Computed values

- B19 WIr: GGA-PBEsol density of states within about 0.2 eV of the Fermi level 0.611 states/eV per atom, mean Fermi velocity 5.543 10⁵ m/s